Computed values

We ran DD-RSH-CAM on NaLiTe [P-62m] and found that its calculated E_g^dir is 3.508 eV. When Mg6SiO8 [Fm-3m] is calculated with PBEsol, the volume per atom is 9.6 Å^3/atom. When MgSiPSb [Cc] is calculated with MACE-MPA-0+D3(BJ) (machine-learned potential), the Debye temperature from elastic constants is 281.3 K. We ran MGGAC on the Cu-Ga compound Cu2Ga3 [P-3m1] (+1.5% uniaxial strain along [0001]) and found that its density of states within about 0.2 eV of the Fermi energy is 0.341 states/eV per atom. We ran PBEsol on the Nb-Pt compound NbPt3 [Pm-3m] and found that its ΔH_f is -0.54 eV atom⁻¹. When In2Sn2BiSb [P-4m2] is calculated with PBEsol, the volume per atom is 32.0 Å^3/atom. We ran r2SCAN+D3(BJ) on VW3 [Immm] and found that its density of states within about 0.2 eV of the Fermi energy is 0.390 states/eV per atom, its average electron speed at the Fermi level is 7.211 10⁵ m/s, its direction-averaged Drude plasma frequency is 6.655 eV, its orientation-averaged ρλ product is 9.864 10⁻¹⁶ Ω m² and its total-energy difference E − E_Fm-3m is 6.29 meV/atom. When PdNiSi2 [P4/mmm] (on the lattice of PdNiGa2) is calculated with PBEsol, the ρλ perpendicular to the c-axis is 8.665 10⁻¹⁶ Ω m² and the bulk resistivity × MFP, c direction is 9.809 10⁻¹⁶ Ω m².